DFT results

[RPBE on r²SCAN geometries] interstitially incorporated Ga in amorphous Cu₅₀Zr₅₀, relaxation started from the biggest holes in the network, averaged over sites (remark: not checked against measurements; a learned potential made the glass; other atoms move most in some hops): saddle-point energy of the lowest-barrier hop relative to bulk Ga = 0.24 eV
[PBEsol] α-cristobalite SiO₂(101) with a single-silanol density of 4.9 nm⁻², band of the rock of CH3 bonded to Al (the higher in wavenumber of 2 such; 3 modes per cell) at the reacting site after the step O-SiMe3* + [AlMe2(OiPr)]2 → O-Al2Me3(OiPr)2* + SiMe4 (earlier: SiMe3(NMe2) binds at O-H and loses NMe2 as HNMe2), A_cell = 1.6 nm² (remark: not checked against measurements; the product may have lower forms; less sure, as it couples to atoms that were held; rough, from few k-points): in-plane IR intensity per cell (x + y) = 330 km/mol